Formula & Space group & Case & Theory & Remark & Result \\
\hline
Pt$_2$Mg$_5$ & C2/c, No. 15 & (0 0 1) surface, 7.5 Å thin film & DFT (r2SCAN) & - & avg. NN distance r$_{NN}$ 2.606 angstrom; slab thickness between the outermost nuclei 5.964 angstrom; minimum distance between any two atoms 2.485 angstrom \\
AgPd$_2$Ca$_2$ & Immm, No. 71 & (1 0 0) surface, 8.9 Å thin film & DFT (r2SCAN) & - & avg. NN distance r$_{NN}$ 2.768 angstrom; slab thickness between the outermost nuclei 6.933 angstrom; minimum distance between any two atoms 2.648 angstrom \\
CuPt$_4$ & I4/m, No. 87 & (1 0 0) surface, 9.1 Å thin film & DFT (r2SCAN) & - & avg. NN distance r$_{NN}$ 2.670 angstrom; slab thickness between the outermost nuclei 8.243 angstrom; minimum distance between any two atoms 2.629 angstrom \\
TiHfSiGe & P2$_1$/m, No. 11 & (0 1 0) surface, 5.5 Å thin film & DFT (r2SCAN) & - & avg. NN distance r$_{NN}$ 2.535 angstrom; slab thickness between the outermost nuclei 4.110 angstrom; minimum distance between any two atoms 2.387 angstrom \\
Cu$_5$AuPt$_6$ & Immm, No. 71 & (0 0 1) surface, 11.6 Å thin film & DFT (r2SCAN) & - & avg. NN distance r$_{NN}$ 2.612 angstrom; slab thickness between the outermost nuclei 9.786 angstrom; minimum distance between any two atoms 2.567 angstrom \\
Ga$_5$Co$_4$Rh & P4/mmm, No. 123 & (1 1 0) surface, 8.2 Å thin film & DFT (PBEsol) & - & avg. NN distance r$_{NN}$ 2.429 angstrom; slab thickness between the outermost nuclei 6.489 angstrom; minimum distance between any two atoms 2.367 angstrom \\
KGeF$_3$ & - & (100)-oriented film, thickness: approx. 14 Å, indexing: ordered cell, substitution: Rb for outermost K & DFT (PBEsol) & - & avg. NN distance r$_{NN}$ 2.025 angstrom; height difference Δz between the highest and lowest atoms 11.75 angstrom; distance from a substituent to the closest unsubstituted atom of the slab 2.764 angstrom \\
GaAlCs$_2$H$_4$ & Pm, No. 6 & - & DFT (r2SCAN) & doubtful & avg. NN distance r$_{NN}$ 1.991 angstrom; mean interatomic distance between gallium and its 2 nearest neighbouring atoms 1.649 angstrom \\
InVTiC & P6$_3$mc, No. 186 & (11$\bar{2}$0) surface, 7.6 Å thin film & DFT (PBEsol) & - & avg. NN distance r$_{NN}$ 2.186 angstrom; slab thickness between the outermost nuclei 6.267 angstrom; minimum distance between any two atoms 1.893 angstrom \\
Au$_7$Pd$_4$ & P$\bar{1}$, No. 2 & (0 1 0) surface, 9.7 Å thin film & DFT (r2SCAN) & - & avg. NN distance r$_{NN}$ 2.763 angstrom; slab thickness between the outermost nuclei 8.954 angstrom; minimum distance between any two atoms 2.710 angstrom \\
Ir$_4$LaGe$_6$ & - & (001)-oriented film, thickness: approx. 9 Å, indexing: ordered cell, substitution: Pb for outermost Ge & DFT (PBEsol) & - & avg. NN distance r$_{NN}$ 2.557 angstrom; height difference Δz between the highest and lowest atoms 9.053 angstrom; distance from a substituent to the closest unsubstituted atom of the slab 2.870 angstrom \\
CoPt & - & (001) film, about 7 Å thick, with Ni for the outermost Pt & DFT (PBEsol) & - & avg. NN distance r$_{NN}$ 2.380 angstrom; height difference Δz between the highest and lowest atoms 4.483 angstrom; distance from a substituent to the closest unsubstituted atom of the slab 2.380 angstrom \\
α-Mg$_2$C$_3$ & - & (1 0 0) surface, 13.2 Å thin film & hybrid DFT (HSE06) & - & avg. NN distance r$_{NN}$ 1.653 angstrom; slab thickness between the outermost nuclei 12.39 angstrom; minimum distance between any two atoms 1.283 angstrom \\
YGe & I41/amd & (001) surface, 16.0 Å film & DFT (r2SCAN) & - & avg. NN distance r$_{NN}$ 2.883 angstrom; slab thickness between the outermost nuclei 13.60 angstrom; minimum distance between any two atoms 2.745 angstrom \\
Al$_2$InNi$_3$ & P4/mmm, No. 123 & (1 1 0) surface, 6.2 Å thin film & DFT (r2SCAN) & - & avg. NN distance r$_{NN}$ 2.460 angstrom; slab thickness between the outermost nuclei 4.681 angstrom; minimum distance between any two atoms 2.347 angstrom \\
PdBaGe$_3$ & I4mm, No. 107 & (1 0 0) surface, 4.5 Å thin film & DFT (r2SCAN) & - & avg. NN distance r$_{NN}$ 2.699 angstrom; slab thickness between the outermost nuclei 2.802 angstrom; minimum distance between any two atoms 2.471 angstrom \\
CdFrP & P4/nmm, No. 129 & (1 0 0) surface, 9.0 Å thin film & hybrid DFT (HSE06) & - & avg. NN distance r$_{NN}$ 2.937 angstrom; slab thickness between the outermost nuclei 7.416 angstrom; minimum distance between any two atoms 2.528 angstrom \\
Ga2Al2NP3 & Cm & (010) surface, 7.3 Å film & hybrid DFT (HSE06) & - & avg. NN distance r$_{NN}$ 2.099 angstrom; slab thickness between the outermost nuclei 6.330 angstrom; minimum distance between any two atoms 1.804 angstrom \\
Ti3MoGa2 & Cmmm & (010) surface, 12.9 Å film & DFT (r2SCAN) & - & avg. NN distance r$_{NN}$ 2.690 angstrom; slab thickness between the outermost nuclei 10.78 angstrom; minimum distance between any two atoms 2.641 angstrom \\
Cd$_2$Mg$_2$S$_3$Te & R3m, No. 160 & (11$\bar{2}$0) surface, 6.3 Å thin film & hybrid DFT (HSE06) & - & avg. NN distance r$_{NN}$ 2.474 angstrom; slab thickness between the outermost nuclei 4.998 angstrom; minimum distance between any two atoms 2.367 angstrom \\
Al$_7$Ag & R$\bar{3}$m, No. 166 & (11$\bar{2}$0) surface, 7.2 Å thin film & DFT (r2SCAN) & - & avg. NN distance r$_{NN}$ 2.748 angstrom; slab thickness between the outermost nuclei 5.843 angstrom; minimum distance between any two atoms 2.715 angstrom \\
Heusler GaMnCo$_2$ & Fm$\bar{3}$m, No. 225 & (1 1 0) surface, 6.0 Å thin film & DFT (PBEsol) & - & avg. NN distance r$_{NN}$ 2.385 angstrom; slab thickness between the outermost nuclei 4.251 angstrom; minimum distance between any two atoms 2.331 angstrom \\
ScZr2Au6 & C2/m & (100) surface, 4.3 Å film & DFT (r2SCAN) & - & avg. NN distance r$_{NN}$ 2.687 angstrom; slab thickness between the outermost nuclei 3.447 angstrom; minimum distance between any two atoms 2.637 angstrom \\
SnAg$_5$ & Cmmm, No. 65 & (0 1 0) surface, 12.1 Å thin film & DFT (r2SCAN) & - & avg. NN distance r$_{NN}$ 2.898 angstrom; slab thickness between the outermost nuclei 10.05 angstrom; minimum distance between any two atoms 2.874 angstrom \\